When Cu substituting for Mg in Mg2SnGeN4 in Pmn21 (1 in 8) is calculated with LDA, the cell spin magnetic moment is 1 μB and the maximum atom-resolved spin moment is 0.425 μB.
When neutral antisite yttrium on the aluminum sublattice (12-fold site) in intermetallic YMn2Al5 in I4/mmm, no. 139 (32-site supercell) is calculated with HSE12s (remark: doubtful), the cell spin magnetic moment is 29.94 μB.